DFT results

monoclinic HfO2 (space group P21/c), Sc on Hf's site next to Sn on Hf's site, charge -1, atom: Sc with 7 O at 2.06 to 2.33 Å, part of the defect by r²SCAN ΔSCF (remark: such values missed their lab check, which had only other elements) → core-level Sc 2p binding-energy shift (relative to Sc on Hf's site at charge -1) 0.03 eV, initial-state part of the Sc 2p shift (relative to Sc on Hf's site at charge -1) 0.04 eV, final-state (screening) part of the Sc 2p shift (relative to Sc on Hf's site at charge -1) -0.01 eV
C-type scandium sesquioxide, V_O-F_O, charge -1, atom: Sc with 4 O at 2.05 to 2.22 Å and 1 F at 2.55 Å, 2.0 Å from the defect by r²SCAN ΔSCF (remark: such values missed their lab check, which had only other elements) → core-level Sc 2p binding-energy shift (relative to the same site in the perfect crystal) -2.72 eV, core-level Sc 2p binding-energy shift (relative to the mean over Sc's sites in the perfect crystal) -2.74 eV, initial-state part of the Sc 2p shift (relative to the same site in the perfect crystal) -1.09 eV, final-state (screening) part of the Sc 2p shift (relative to the same site in the perfect crystal) -1.63 eV